{"compound": "orthorhombic GaInS3", "space_group": "Cmc2_1, No. 36", "system": "ε_biax = +1.5% in the (010) plane, all other strains zero", "method": "PET-OMat-S+D3(BJ) (machine-learned potential)", "lowest Γ-point phonon frequency excluding acoustic modes (imaginary reported as negative) [cm⁻¹]": 38.51}
{"compound": "Li2InGaSe4", "space_group": "I-4", "system": "at 1.5 GPa", "method": "B3LYP", "calculated minimum direct band gap [eV]": 3.089}
{"compound": "trigonal Al2C2Ca", "space_group": "P-3m1, No. 164", "method": "PET-MAD-S 1.6 (machine-learned potential)", "formation enthalpy [eV per atom]": -0.38}
{"compound": "trigonal Cd5Cu", "space_group": "P-3m1, No. 164", "method": "r2SCAN meta-GGA", "V/N [A^3/atom]": 19.8}